Calculated properties

1. MoCrC2 (P-3m1, trigonal), Ni_Cr center (site 1 of 2), 1 in 8: DFT-HSE06 density of states within about 0.4 eV of the Fermi level 0.300 states/eV per atom
2. Ba2PdAu3Ga4 (P-4m2), neutral Ga vacancy (site 2 of 3), 30-atom cell: DFT-r2SCAN density of states within about 0.4 eV of the Fermi level 0.527 states/eV per atom
3. D022 titanium trialuminide, Mg_Ti center, 20% Mg: r2SCAN+rVV10 density of states within about 0.4 eV of the Fermi level 0.366 states/eV per atom
4. MnCo2Ge (Fm-3m, cubic), Ru_Mn center, 1 in 8: DFT-PBEsol density of states within about 0.4 eV of the Fermi level 0.504 states/eV per atom, spin polarisation near the Fermi level 19.85 %, net spin moment of the cell 40.25 μB, largest spin moment on one atom 3.041 μB
5. famatinite Cu3SbS4 (I-42m), N substituting for S, 25% N: r2SCAN+SOC density of states within about 0.4 eV of the Fermi level 0.501 states/eV per atom
6. Sc5Co2As (Fmmm), Ge substituting for As, 1 in 4: r2SCAN+SOC density of states within about 0.4 eV of the Fermi level 0.944 states/eV per atom
7. Sr4RuFe3O12 (P4/mmm, tetragonal), neutral B_i center, 40-atom cell: DFT-PBEsol density of states within about 0.4 eV of the Fermi level 0.403 states/eV per atom, spin polarisation near the Fermi level -13.42 %, largest spin moment on one atom 2.716 μB
8. HfTaNb4N6 (P-6m2, hexagonal), Bi_Nb center (site 1 of 2), 6.25% Bi: DFT-HSE06 density of states within about 0.4 eV of the Fermi level 0.186 states/eV per atom
9. HfTi3Si4 (Pmc21), neutral Hf vacancy, 32-atom cell: DFT-PBEsol density of states within about 0.4 eV of the Fermi level 0.486 states/eV per atom
10. chromium gallium carbide MAX phase (P63/mmc, hexagonal), Re_Cr center, 1 in 16: DFT-r2SCAN (remark: doubtful) density of states within about 0.4 eV of the Fermi level 0.625 states/eV per atom, spin polarisation near the Fermi level 31.41 %, net spin moment of the cell 18.64 μB, largest spin moment on one atom 2.121 μB
11. L12 CrPt3 (Pm-3m), Zn substituting for Cr, 1 in 8: DFT-HSE06 density of states within about 0.4 eV of the Fermi level 0.738 states/eV per atom, spin polarisation near the Fermi level 27.36 %, net spin moment of the cell 23.01 μB, largest spin moment on one atom 3.442 μB
12. Mg3Hf3Zr (P63/m, hexagonal), neutral Hf_i center, 28-atom cell: DFT-HSE06 density of states within about 0.4 eV of the Fermi level 0.547 states/eV per atom
13. Ta3Nb3Co7 (R3m, rhombohedral), Sn_Ta center (16-fold site), 1 in 12: r2SCAN+SOC density of states within about 0.4 eV of the Fermi level 1.089 states/eV per atom
14. LaAu3As2 (P-1, triclinic), Ba_La center, 1 in 4: DFT-r2SCAN density of states within about 0.4 eV of the Fermi level 0.226 states/eV per atom
15. Y3Si4 (Cmcm): DFT-HSE06 density of states within about 0.4 eV of the Fermi level 0.286 states/eV per atom
16. Mg4PdAg2Sn (R-3m, rhombohedral): DFT-PBEsol density of states within about 0.4 eV of the Fermi level 0.292 states/eV per atom
17. CaScPt2Al (I-4m2, tetragonal), neutral Al_Ca center, 25-atom cell: DFT-r2SCAN density of states within about 0.4 eV of the Fermi level 0.500 states/eV per atom
18. Ga4Sb3As (Cm, monoclinic): rev-vdW-DF2 density of states within about 0.4 eV of the Fermi level 0.057 states/eV per atom
19. Pd4Au3Al (I4/mmm, tetragonal), neutral V_Pd center, 32-atom cell: DFT-HSE06 density of states within about 0.4 eV of the Fermi level 0.206 states/eV per atom
20. Ti2RuAl3 (P63/mmc, hexagonal), neutral V_Al center, 36-atom cell: optPBE-vdW density of states within about 0.4 eV of the Fermi level 0.970 states/eV per atom
21. Ta2CuAl5 (P4/mmm, tetragonal), Zn_Cu center, 1 in 4: r2SCAN+rVV10 density of states within about 0.4 eV of the Fermi level 0.438 states/eV per atom
22. SrRuO3 (I4/mcm), Pd substituting for Ru, 1 in 8: DFT-r2SCAN density of states within about 0.4 eV of the Fermi level 0.268 states/eV per atom, spin polarisation near the Fermi level -69.74 %, net spin moment of the cell 16.04 μB, largest spin moment on one atom 1.446 μB
23. VAl12 (Im-3, cubic), Ge_Al center, 1 in 24: DFT-HSE06 density of states within about 0.4 eV of the Fermi level 0.370 states/eV per atom
24. FeB-type zirconium monogermanide, Al_Ge center, 1 in 16: DFT-r2SCAN density of states within about 0.4 eV of the Fermi level 0.322 states/eV per atom
25. SrPt2B (P3212, trigonal), Al_B center, 1 in 9: r2SCAN+SOC density of states within about 0.4 eV of the Fermi level 0.353 states/eV per atom
26. ScRh4Ga3 (Pmmm, orthorhombic), neutral Rh_Ga center (next to 4 Ga, 8 Rh and 2 Sc), 32-atom cell: DFT-HSE06 density of states within about 0.4 eV of the Fermi level 0.283 states/eV per atom
27. Ta3WMo8 (P1): DFT-PBEsol density of states within about 0.4 eV of the Fermi level 0.499 states/eV per atom
28. Ag5Cu4 (I4mm, tetragonal), neutral V_Ag center (site 4 of 5), 36-atom cell: BEEF-vdW density of states within about 0.4 eV of the Fermi level 0.292 states/eV per atom
29. Ti7VC2N6 (P1), neutral Ti vacancy (site 6 of 7), 32-atom cell: DFT-PBEsol density of states within about 0.4 eV of the Fermi level 0.376 states/eV per atom
30. Sc4BiSe3 (Pmmm, orthorhombic): DFT-HSE06 density of states within about 0.4 eV of the Fermi level 0.469 states/eV per atom
31. Ti2Rh (I4/mmm), Ta substituting for Ti, 1 in 18: vdW-DF-cx density of states within about 0.4 eV of the Fermi level 0.638 states/eV per atom
32. Ta2Nb2Ru (I4/mmm, tetragonal), Ti_Ta center, 1 in 10: r2SCAN+SOC density of states within about 0.4 eV of the Fermi level 0.643 states/eV per atom